Simulation summary

formula, case, method, remark, "core-level O 1s binding energy (from the vacuum level, calibrated to one measured line) [eV]", core-level O 1s binding-energy shift (relative to the substrate's own line) [eV]
"dehydrated a-SiO2 surface carrying free OH groups (1.4 per nm²) alongside strained, exposed Si atoms", surface O atom (bonded to H and Si; 0.3 Å below the surface's top heavy atom; one of 2 alike), PBEsol ΔSCF on r2SCAN+rVV10 geometries, "its lab check passed, but had no case like this; one small patch, and a learned potential made the glass; the surface is metastable, as it has a lower form", 538.63, 0.46